Q: What does HLE17 give for a sheet of BiInSb2Te6 (remark: doubtful)?
A: The electron affinity χ is 5.8 eV.

Task: estimate the PBEsol result for a (11-20)-oriented surface of trigonal LiTl2GaF6 [P-3m1, #164] (11.7 Å film).
Answer: electron affinity χ 2.5 eV

Q: What does LDA give for a (10-10)-oriented surface of hexagonal alumina (Al2O3) [P6_3/mmc, #194] (7.8 Å film)?
A: The electron affinity χ is 3.7 eV.
As measured, Al2O3 (amorphous) has an electron affinity of 3 eV.

Task: estimate the LDA result for a (010)-oriented surface of orthorhombic Ag2SnSe2Te [Cmc2_1, #36] (7.5 Å film).
Answer: electron affinity χ 4.7 eV